Computed values

Ruddlesden–Popper Sr3Ti2O7 in I4/mmm by r2SCAN meta-GGA -> linear pressure coefficient of Eg 12.8 meV/GPa, calculated band gap volume deformation potential -1.98 eV, calculated change in the smallest direct energy gap per unit volumetric strain -1.05 eV, B 154 GPa
BaYBS4 in No. 11 by r2SCAN meta-GGA -> linear pressure coefficient of Eg 1.4 meV/GPa, calculated band gap volume deformation potential -0.07 eV, calculated change in the smallest direct energy gap per unit volumetric strain -0.64 eV, B 49.1 GPa
AgPS3 in No. 136 by r²SCAN+rVV10 -> linear pressure coefficient of Eg -144 meV/GPa, calculated band gap volume deformation potential 1.98 eV, calculated change in the smallest direct energy gap per unit volumetric strain 0.89 eV, B 13.7 GPa
Mg4Te3S in Pmn21 by r²SCAN+rVV10 -> linear pressure coefficient of Eg 92.3 meV/GPa, calculated band gap volume deformation potential -4.00 eV, calculated change in the smallest direct energy gap per unit volumetric strain -4.06 eV, B 43.3 GPa